| crystal | symmetry | case | theory | result |
|---|---|---|---|---|
| Na2CdSnS4 | I-4 | +1.12% shear strain between [110] and [001] | PET-MAD-S 1.6 (machine-learned potential) | energy relative to the unstrained cell 0.215 meV/atom; shear stress 0.204 GPa |
| trigonal Ca1 O3 Sr2 | P-3m1, #164 | -0.5% equibiaxial strain in (0001) | rSCAN | energy relative to the unstrained cell 0.570 meV/atom; mean in-plane stress, positive in tension -1.024 GPa |
| Ag5BrI4 | I4/mmm | +2% biaxial strain in the (110) plane | GFN1-xTB (tight binding) | energy relative to the unstrained cell 6.564 meV/atom; mean in-plane stress, positive in tension 1.753 GPa |
| rock-salt InP | Fm-3m | +1% biaxial strain in the (110) plane, other dimensions held | CHGNet 0.3.0 (machine-learned potential) | energy relative to the unstrained cell 3.478 meV/atom; mean in-plane stress, positive in tension 2.372 GPa |
| rhombohedral Al1 As1 S1 Zn1 | R3m, #160 | -1.2% equibiaxial strain in (0001) | r2SCAN meta-GGA | energy relative to the unstrained cell 3.327 meV/atom; mean in-plane stress, positive in tension -2.060 GPa |
| antifluorite K2S | - | under uniaxial strain of +3% in the [111] direction, other dimensions fixed | WC | energy relative to the unstrained cell 1.715 meV/atom; uniaxial stress, positive in tension 0.883 GPa |
| WSTe | R3m | -1% biaxial strain in the (0001) plane | rVV10 | energy relative to the unstrained cell 2.747 meV/atom; mean in-plane stress, positive in tension -1.989 GPa |
| trigonal Al3 As1 N1 P1 | P3m1, #156 | uniaxial strain ε = -1% along [1-100] | r2SCAN+D4 | energy relative to the unstrained cell 0.584 meV/atom; uniaxial stress, positive in tension -1.150 GPa |
| rhombohedral Ca2 S1 Se1 | R-3m, #166 | uniaxial strain ε = -0.75% along [0001] | PET-MAD-S 1.6 (machine-learned potential) | energy relative to the unstrained cell 0.330 meV/atom; uniaxial stress, positive in tension -0.551 GPa |
| rhombohedral I2 K1 Tl1 | R3m, #160 | under uniaxial strain of +4.5% in the [11-20] direction, other dimensions fixed | WC | energy relative to the unstrained cell 4.706 meV/atom; uniaxial stress, positive in tension 0.766 GPa |
| tetragonal Bi1 In1 O2 Sc1 | I4mm, #107 | -1.2% equibiaxial strain in (001) | MACE-MPA-0 (machine-learned potential) | energy relative to the unstrained cell 2.314 meV/atom; mean in-plane stress, positive in tension -1.690 GPa |
| La3Tl3S3TeSe2 | Cm | +1.8% shear strain between [100] and [010] | r2SCAN meta-GGA | energy relative to the unstrained cell 0.751 meV/atom; shear stress 0.418 GPa |
| orthorhombic Ga1 O4 Ta1 | Cmmm, #65 | uniaxial strain ε = +2% along [010] | DFT-LDA | energy relative to the unstrained cell 3.181 meV/atom; uniaxial stress, positive in tension 4.627 GPa |
| monoclinic Hf1 Li2 Se5 Sr2 | C2/m, #12 | -1.5% biaxial (001) strain at constant perpendicular cell length | PET-OMAD-S (machine-learned potential) | energy relative to the unstrained cell 3.870 meV/atom; mean in-plane stress, positive in tension -1.822 GPa |
| chalcopyrite AgGaS2 | - | -1.5% equibiaxial strain in (001) | MACE-MPA-0 (machine-learned potential) | energy relative to the unstrained cell 1.740 meV/atom; mean in-plane stress, positive in tension -0.851 GPa |
| rock-salt ZnO | - | +1.5% equibiaxial strain in (110) | GGA-PBEsol | energy relative to the unstrained cell 3.242 meV/atom; mean in-plane stress, positive in tension 4.370 GPa |
| Al1 N1 | - | +1.5% shear, axes [0001] and [1-100] | MEAM (force field) | energy relative to the unstrained cell 0.506 meV/atom; shear stress 1.035 GPa |
| monoclinic Ga2 In3 P2 Sb3 | C2, #5 | +1.6% biaxial (010) strain at constant perpendicular cell length | r2SCAN meta-GGA | energy relative to the unstrained cell 5.593 meV/atom; mean in-plane stress, positive in tension 1.888 GPa |
| orthorhombic Li2 O3 Sn1 | Cmmm, #65 | uniaxial strain ε = +1.2% along [100] | r2SCAN meta-GGA | energy relative to the unstrained cell 1.154 meV/atom; uniaxial stress, positive in tension 2.927 GPa |
| monoclinic C1 O2 | C2, #5 | -2% equibiaxial strain in (001) | optB88-vdW | energy relative to the unstrained cell 6.531 meV/atom; mean in-plane stress, positive in tension -5.691 GPa |
| AgCuAsO4 | I-4 | +4.5% shear strain between [100] and [001] | SevenNet-0 (machine-learned potential) | energy relative to the unstrained cell 1.415 meV/atom; shear stress 0.692 GPa |
| wurtzite MgTe | - | uniaxial strain ε = -1% along [11-20] | BLYP | energy relative to the unstrained cell 0.473 meV/atom; uniaxial stress, positive in tension -0.393 GPa |
| tetragonal Au1 Pd1 Ti1 | I4mm, #107 | -1.5% equibiaxial strain in (110) | PET-OMAD-S (machine-learned potential) | energy relative to the unstrained cell 8.425 meV/atom; mean in-plane stress, positive in tension -6.000 GPa |
| rhombohedral CNH6F | R3m, #160 | +0.5% equibiaxial strain in (0001) | DFT-LDA | energy relative to the unstrained cell 0.038 meV/atom; mean in-plane stress, positive in tension 0.240 GPa |